Computed values

- KRhF6 (R-3): mBEEF average DOS within approximately ±0.2 eV of the Fermi level 0.673 states/eV per atom, spin polarization near EF -100 %, maximum atom-resolved spin moment 1.218 μB
- AlCuRu (#129): optB88-vdW average DOS within approximately ±0.2 eV of the Fermi level 0.733 states/eV per atom